{"formula": "aqueous [VO(NH2OH)(H2O)4]²⁺", "case": "distorted octahedral, doublet, ligand bound by 1 O on N, protonated at amine N; ligand, in any protonation state: hydroxylamine", "xc": "ωB97M-V/SMD//B3LYP-D4 with no outer waters", "intrinsic atomic orbital (IAO) charge of the V atom [e]": 1.43, "total IAO charge on coordinated NH2OH [e]": 0.35, "average IAO charge per water ligand [e]": 0.18, "intrinsic atomic orbital (IAO) partial charge of the oxo ligand [e]": -0.49, "most positive IAO partial charge among the hydrogen atoms [e]": 0.454, "spin population at the V center": 1.14}